{"formula": "Sc₄HfRu₅", "sg": "P4/mmm", "xc": "DFT-r2SCAN", "reflectance (450 nm) [%]": 40, "reflectance (550 nm) [%]": 44, "reflectance (633 nm) [%]": 38, "reflectance (650 nm) [%]": 37}